DFT results

We ran r²SCAN on the (110) surface of Ta2O5 (Cmmm) (11.1 Å film) (remark: doubtful: it includes the strain energy of another functional's geometry) and found that its E_surf is 0.7 J/m2.
We ran MEAM (force field) on the (110) surface of FeCo2Ni2 (I4/mmm) (7.0 Å film) and found that its E_surf is 2.1 J/m2.
When CoNiGeSi(110) (Pmm2) (6.7 Å film) is calculated with PET-OMat-S (machine-learned potential) (remark: doubtful), the E_surf is 0.9 J/m2.
When ordered Mg₀.₇₅Hg₀.₂₅S₀.₂₅Te₀.₇₅(112̄0) (P3m1) (8.9 Å film) is calculated with PW91 (remark: doubtful: it includes the strain energy of another functional's geometry), the E_surf is 0.2 J/m2.
We ran PBE on the (001) surface of β-TaNO (P21/c) (7.7 Å film) and found that its E_surf is 1.6 J/m2.
When CoNiRu(010) (Imm2) (5.3 Å film) is calculated with LDA (remark: doubtful: it includes the strain energy of another functional's geometry), the E_surf is 3.6 J/m2.
We ran PBE on the (10-10) surface of HgS (P63mc) (3.7 Å film) and found that its E_surf is 0.1 J/m2.
We ran BLYP on rock salt tin selenide(001) (Fm3̄m) (15.0 Å film) (remark: doubtful: it includes the strain energy of another functional's geometry) and found that its E_surf is 0.1 J/m2.